Calculations on tetragonal YPt2Si2 in I4/mmm with RPBE (remark: not checked against measurements; the lattice has imaginary phonons at 295 K in one or more functionals) yield a product ρλ of resistivity and mean free path (constant mean free path, along a) of 13.0 ×10⁻¹⁶ Ω m², a product ρλ of resistivity and mean free path (constant mean free path, along c) of 9.14 ×10⁻¹⁶ Ω m² and a product ρλ of resistivity and mean free path (constant mean free path, averaged over directions) of 11.4 ×10⁻¹⁶ Ω m².
With DFT-HSE06, we obtain for vanadium at the Al position in wurtzite AlN (charge -1, spin 3/2, about C1 symmetry, nucleus: Al with 4 N at 1.86 to 1.91 Å, 3.03 Å from the atom with the most spin) a net spin on the atom (in its Voronoi cell) of 0.006 electrons, a net s spin on the atom (in its PAW sphere) of 0.001 electrons, a net p spin on the atom (in its PAW sphere) of 0.001 electrons and a net d spin on the atom (in its PAW sphere) of 0.001 electrons.
Calculations on the aqueous cleavage of the Si-Ge bond of Si(GeH3)(OH)2-GeH3 (a cluster model of SiGe) by HF (1 further explicit water, etchant at 1 mol/L, associative path) with r²SCAN-D4/SMD//B3LYP-D4 (remark: this method missed its lab check; ωB97M-V's barriers for Ge and SiGe are far above those from measured etch rates) yield a Gibbs energy barrier at 25 °C (largest rise from the reactants or any minimum reached first) of 72.4 kJ/mol and a log10 of the Eyring rate per bond in s⁻¹ (25 °C, 1 mol/L of etchant) of 0.1.
Calculations on the adsorbed product of the step WF5* → WF4* + F* (earlier: WF6 dissociates at its bond to F) on p(2×2) asymmetric-dimer reconstruction of clean Ge(100) (coverage 0.78 × 10¹⁴ cm⁻²) with r²SCAN on r²SCAN+rVV10 geometries (remark: the product may have lower forms) yield a shift of the vacuum level by the adsorbate (relative to the adsorbate-free surface) of 0.94 eV.
With HSE06-D3(BJ)//r²SCAN+rVV10 with a CCSD(T) cluster correction, we obtain for the reaction Cl(g) + H* → HCl(g) (abstraction by a radical) at a surface Si atom on H-terminated Si(111) (A_cell = 1.15 nm²) (remark: not checked against measurements; other bonds change too; the surface has already gained unpaired spins) an adsorption energy before reaction (negative if bound) of -1.33 eV.
With harmonic transition-state theory on rev-vdW-DF2, we obtain for the decomposition of surface-bound MoOF4 to surface-bound MoOF3 and F on Mo(110) with 10.7 coadsorbed H atoms per nm² (slab cell with a surface area of 1.12 nm²) (remark: this method missed its lab check on clean surfaces' barriers; the saddle is mainly another motion than the bond's breaking; may be too fast, as any rise to the separated fragments isn't counted) a log10 of the forward rate constant in s⁻¹ (200 °C) of 9.1, a log10 of the forward rate constant in s⁻¹ (300 °C) of 9.9, a log10 of the forward rate constant in s⁻¹ (400 °C) of 10.4 and a log10 of the reaction probability per collision from the gas (300 °C, if the layer doesn't block it) of 0.0.
Calculations on the etch step (*N)2(*NH)Si(NH2) + HCl(g) → (*N)2(*NH)SiCl + NH3(g) (HCl replacing NH2) on amorphous Si3N4 with 4.3 NH2 and 4.3 NH per nm² (at the Si that starts bonded to N at 1.71, N at 1.71, N at 1.81 and N at 1.85 Å, whose 1.71 Å bond breaks, 1.16 nm² cell) with transition-state theory on RPBE//r²SCAN+rVV10 (remark: r2SCAN+rVV10 missed its lab check on barriers; a higher saddle may lie on the way; a proton is already shared or passed in the adsorbed state; its edge-sharing tetrahedra may be unusually reactive; one patch of a glass that a learned potential made; one site of one small amorphous model; the saddle covers only a later part of the step; the surface is metastable, as it has a lower form) yield a log10 of the rate constant of crossing the barrier in s⁻¹ (from the adsorbed state, 25 °C) of -15.3, a log10 of the rate constant of crossing the barrier in s⁻¹ (from the adsorbed state, 250 °C) of -3.2 and a log10 of the rate constant of crossing the barrier in s⁻¹ (from the adsorbed state, 600 °C) of 3.2.
With DFT-PBEsol, we obtain for a single Sn adatom at a close-packed step of Ta(110) (remark: the same calculation in r2SCAN+rVV10 missed its lab check on metal adatoms) an adsorption energy at the step's foot, from the free atom (negative if bound) of -5.324 eV.